First-principles data

We ran r2SCAN+rVV10 on HfCp2Me2 adsorbed on amorphous SiO2 with 2.1 OSiMe3 and 2.1 OH per nm² (undissociated, 0.69 molecules/nm²) (remark: one small patch, and a learned potential made the glass; the surface is metastable, as it has a lower form) and found that its surface preparation energy (distortion to the adsorption geometry) is 0.14 eV, its adsorbate distortion energy is 0.01 eV, its interaction energy of the strained adsorbate and surface in the distortion/interaction analysis is -0.98 eV and its adsorption energy contribution from nonlocal vdW correlation is -0.60 eV. We ran r2SCAN+rVV10 on acetic acid adsorbed on bare Si(100), with buckled dimers (p(2×2)) (undissociated, 0.85 molecules/nm²) and found that its surface preparation energy (distortion to the adsorption geometry) is 0.33 eV, its adsorbate distortion energy is 2.81 eV, its interaction energy of the strained adsorbate and surface in the distortion/interaction analysis is -4.74 eV and its adsorption energy contribution from nonlocal vdW correlation is -0.22 eV. We ran r2SCAN+rVV10 on SiH$_{4}$ adsorbate on a hydroxylated α-Al$_{2}$O$_{3}$(0001) surface with a bridging OH coverage of 15.3 per nm² (undissociated, 0.73 molecules/nm²) and found that its surface preparation energy (distortion to the adsorption geometry) is 0.00 eV, its adsorbate distortion energy is 0.01 eV, its interaction energy of the strained adsorbate and surface in the distortion/interaction analysis is -0.31 eV, its adsorption energy contribution from nonlocal vdW correlation is -0.15 eV, its ΔE$_{ZPE}$ on adsorption is 0.05 eV and its highest adsorbate harmonic frequency is 2249 cm⁻¹. We ran r2SCAN+rVV10 on CF$_{3}$ adsorbed at the fluorinated ($\bar{1}$11) face of monoclinic HfO$_{2}$, 18.3 F per square nanometre (undissociated, 0.76 molecules/nm²) (remark: the surface is metastable, as it has a lower form) and found that its surface preparation energy (distortion to the adsorption geometry) is 0.02 eV, its adsorbate distortion energy is 0.01 eV, its interaction energy of the strained adsorbate and surface in the distortion/interaction analysis is -0.35 eV, its adsorption energy contribution from nonlocal vdW correlation is -0.20 eV, its ΔE$_{ZPE}$ on adsorption is 0.02 eV and its highest adsorbate harmonic frequency is 1259 cm⁻¹.